[rVV10] trigonal Sn3HfS3Se5 [P3m1, #156], +1.5% [11-20] uniaxial strain: computed smallest direct gap = 0.751 eV
[GGA-PBEsol] orthorhombic Zn3MgSeS2Te [Amm2, #38]: bulk modulus = 61 GPa
[HSE06 hybrid DFT] triclinic BiSb3Nb4O16 [P1, #1] (remark: doubtful: it includes the strain energy of another functional's geometry): energy of mixing from BiNbO4 and SbNbO4 in the P-1 structure = -2.514 meV/atom
[WC] Mg2GeZnO4 [Pmm2], on the lattice of Mg2SnZnO4: computed band gap = 1.31 eV